Compound; Symmetry; Case; Functional; Remark; Result
gaseous NiCl2(OMe2)⁻; -; doublet, in loosely held pieces, anion of: dichloro(dimethyl ether)nickel; ωB97X-D3(BJ); -; "shortest Ni–Cl interatomic distance 2.158 Å; Ni–O distance 4.191 Å"
hydroxylated anatase TiO2(001), with 4.7 terminal OH per nm²; -; "O atom (in ClMoO2; bonded to Mo, and to Ti of the surface) of the adsorbed product of the step O-H* + MoO2Cl2 → O-MoO2Cl* + HCl, coverage 0.78 per nm²"; HSE06 ΔSCF on r2SCAN+rVV10 geometries; "not checked against measurements; the real surface's full reconstruction is left out; the product may have lower forms"; O 1s CLS vs. Mo-bonded O in gas-phase MoO2Cl2 -2.17 eV
Si dangling bond (Si_3≡Si•) with added F near the Si2N2O/Si(001) interface; -; 1.0 Å from interface 2 on the Si side; HISS; "one site in one model; the site was built around H, so may be tight; a lower structure may be missing; not checked against measurements"; "binding energy E_b referenced to an isolated F atom, positive for a bound state, with the defect charge unchanged at 0 5.47 eV; F binding energy with respect to the isolated atom, Fermi energy at the valence-band edge of Si (positive if binding is favourable) 5.38 eV; binding energy E_b with respect to a free F atom (E_F at Si mid-gap, E_b > 0 if bound) 5.47 eV; dissociation energy to release a free F atom with the Fermi level at the CBM of Si (positive if bound) 5.32 eV"
self-trapped holes (a peroxide at charge +2) in amorphous InGaZnO4 (cooled at 3 K/ps); -; charge +2, as a peroxide ion, with O bonded to In at 2.16 Å, Zn at 2.29 Å, In at 2.42 Å, and O bonded to Ga at 2.03 Å, Zn at 2.06 Å; r²SCAN; a learned potential made the glass; "bond length d(O-O) 1.481 Å; harmonic wavenumber of the highest localised defect vibration (host immobilised) 855 cm-1; Bader charge averaged over those O atoms -0.70 e"
La2PBr2; P-3m1; DFT-r2SCAN optimised crystal structure; PBEsol + Boltzmann transport with a constant mean free path; "not checked against measurements; without dispersion, so weakly bound layers or chains may lie too far apart"; "orbital MR (B ⊥ I, Bλ = 100 T nm, three-axis average) 0.44 %; orbital MR (B ⊥ I, Bλ = 1000 T nm, three-axis average) 30 %; relative resistivity change from orbital motion in a longitudinal magnetic field, averaged over three axes at Bℓ = 100 T nm 0.16 %; relative resistivity change from orbital motion in a longitudinal magnetic field, averaged over three axes at Bℓ = 1000 T nm 12 %"
gas-phase reaction ZnH(SiH3) → Zn(SiH3) + H; -; -; a collision-limit estimate on r2SCAN-D4//PBE0-D3(BJ); not checked against measurements; "log10 of an upper bound on the high-pressure rate constant in s⁻¹ at 200 °C -17.6; log10 of an upper bound on the high-pressure rate constant in s⁻¹ at 300 °C -11.6; log10 of an upper bound on the high-pressure rate constant in s⁻¹ at 400 °C -7.4"
ScNi2Si2; I4/mmm; -; LAK; not checked against measurements; "(ρ₀λ)_a, constant mean free path 11.3 ×10⁻¹⁶ Ω m²; (ρ₀λ)_c, constant mean free path 6.62 ×10⁻¹⁶ Ω m²; directionally averaged resistivity–mean free path product, constant-λ approximation 9.13 ×10⁻¹⁶ Ω m²"
oxygen interstitial in the subsurface region of Pd(111); -; O areal density 1.7 nm⁻², energetically preferred site between 2.15 and 4.3 Å deep; rev-vdW-DF2; -; "max. host atom displacement 0.50 Å; host deformation energy 1.16 eV"
the reaction HfI2* + H* → HfI* + HI* on Si-terminated HfSi(210) (axes b < c < a); -; -; RPBE//rev-vdW-DF2; this method puts whole depositions too far uphill; energy of reaction with all species adsorbed separately 2.20 eV
the reaction Ir(CO)4* → Ir(CO)3* + CO* on Ir(111); -; -; rev-vdW-DF2; "this method missed its lab check; a ligand is bound by another atom than usual"; energy barrier for the surface reaction from the adsorbed initial state 0.08 eV
aqueous cleavage of the Si-O bond of SiF3-OB(OH)3⁻ (a cluster model of borosilicate glass) by acid hydrolysis with H3O⁺; -; explicit solvation by 3 further H2O, 1 mol dm⁻³ etchant, by an associative mechanism; r2SCAN-D4/SMD//B3LYP-D4; this method missed its lab check; "relative free energy ΔG of the adduct INT3 at 25 °C with the separated reactants as reference -3.5 kJ/mol; ΔG_TS4 relative to the sum of the isolated reactants (Si-O scission, T = 25 °C) 7.3 kJ/mol; Gibbs energy ΔG of the post-reactive complex relative to the reactants at infinite separation (25 °C) -4.5 kJ/mol"
Σ11 (110)/(-7 -7 12)[1-10] asymmetric tilt grain boundary in bcc Mo; -; -; PBEsol; not checked against measurements; separation energy 4.40 J/m2
amorphous oxide with a metal composition of In:Ga:Zn = 1:3:2; -; O atom (neighbours Ga at 1.85 Å (which has 4 O), Ga at 1.89 Å (4 O), Ga at 1.96 Å (5 O)), pristine, quenched model 4, 1 eV broadening, energies calibrated against the measured ZnO peak; LAK with a full core hole on r2SCAN geometries; "not checked against measurements; a learned potential made the glass"; "O K-edge XAS peak cross-section (1st of 2 peaks) 1.13 Mb; σ_abs at O K-edge peak 2 of 2 1.13 Mb"
CO2 adsorbed on Si(111) with monolayer CH3 termination of the top Si atoms; -; not dissociated, surface concentration 0.87E14 cm-2; r2SCAN+rVV10; at best metastable, as a reacted form is lower in r2SCAN+rVV10; "sum of the net atomic Bader charges over the adsorbate -0.01 e; change in vacuum level on adsorption 0.00 eV"
Zr9Pt11; I4/m; DFT-r2SCAN optimised crystal structure; HSE06 + Boltzmann transport with a constant mean free path; "the same calculation in r2SCAN missed its lab check; the mean Hall coefficient's sign depends on the scattering that is assumed"; "Hall carrier density at 295 K from the absolute value of the average Hall coefficient 2.09 ×10²² cm⁻³; Hall-effect mobility at 295 K per nm of carrier mean free path 1.12 cm² V⁻¹ s⁻¹"
single adatom of P on a one-layer-thick MoS2 sheet; -; -; transition-state theory on HSE06//r2SCAN+rVV10 with r2SCAN+rVV10's prefactor; the same calculation in r2SCAN+rVV10 missed its lab check on barriers; "hopping rate per path in the easiest direction at 25 °C 110 s⁻¹; hopping rate per path in the easiest direction at 100 °C 11000 s⁻¹; hopping rate per path in the easiest direction at 250 °C 1.9e+06 s⁻¹; hopping rate per path in the easiest direction at 400 °C 3.4e+07 s⁻¹"